Simulation summary

| Crystal | Symmetry | Functional | Remark | Result | observed |
|---|---|---|---|---|---|
| HfTiZnGa | I-4m2 | DFT-HSE06 | without LO-TO splitting | maximum zone-center phonon frequency (no LO-TO splitting) 243 1/cm | - |
| strontium silver copper germanide (SrAgCuGe$_{2}$) | I$\bar{4}$m2, no. 119 | DFT-r2SCAN | - | calculated VBM–CBM gap 0.00 eV | - |
| zinc cobalt nitride (Zn$_{3}$CoN) | P4/mmm, no. 123 | MACE-MPA-0 (machine-learned potential) | - | cell volume per atom 13.1 Å³ per atom | - |
| 3R-tungsten(IV) sulfide | - | rev-vdW-DF2 | - | calculated VBM–CBM gap 0.99 eV | optical gap = 2.07 eV (3R) |
| intermetallic Y$_{2}$PdRh | P4/mmm, no. 123 | DFT-r2SCAN | - | enthalpy of formation -0.90 eV per atom | - |
| Hf$_{2}$NSi | P6$_{3}$/mmc, no. 194 | DFT-HSE06 | - | calculated VBM–CBM gap 0.00 eV | - |
| MoO2I2 | C2/c | rVV10 | - | density of states N(E) averaged over approximately E$_{F}$ ± 0.2 eV 0.208 states/eV per atom | - |
| CuGaSeTe | Cc, no. 9 | PET-OMAD-S (machine-learned potential) | - | arithmetic mean of the Voigt and Reuss shear moduli 24.65 GPa; modulus of elasticity (Hill average) 64.92 GPa; maximum phonon frequency at Γ (simulation cell) 228.3 1/cm; enthalpy of mixing ΔH$_{mix}$ from the I$\bar{4}$2d end members CuGaSe$_{2}$ and CuGaTe$_{2}$ 10.08 meV atom⁻¹; Poisson's ratio (Voigt–Reuss–Hill average) 0.317; polycrystalline longitudinal sound velocity 3.959 km/s | - |